* HfNaK$_{2}$OF$_{5}$ (#107): WC computed smallest valence-to-conduction band gap at the same k-point 4.785 eV
* Pb3SnSe4 (C2/m), at 1 GPa: r2SCAN mean atomic volume 28.4 Å³/atom